- SrMnO4 (strontium manganate(VI)) [P2_1/c]: r²SCAN+U per-atom electron population of the occupied Mn(3d) states 4.8, centroid of the occupied Mn 3d PDOS (E_VBM = 0) -5.23 eV, per-atom electron population of the occupied O(2p) states 4.8, centroid of the occupied O 2p PDOS (E_VBM = 0) -3.40 eV
- HfMg15 [P-6m2]: DFT-r2SCAN mean atoms-in-molecules (AIM) basin volume for Mg 18.0 Å3, mean atoms-in-molecules (AIM) basin volume for Hf 88.7 Å3